Simulation summary

According to optB88-vdW, AuLaO2 (Pnnm) (+1.5% biaxial strain parallel to (010), zero out-of-plane strain) (remark: doubtful) has a hole mass (harmonic mean over directions) of 1.064 m_e.
At the r2SCAN+rVV10 level, C6H14O5 (C2) (remark: doubtful) shows a hole mass (harmonic mean over directions) of 2.393 m_e.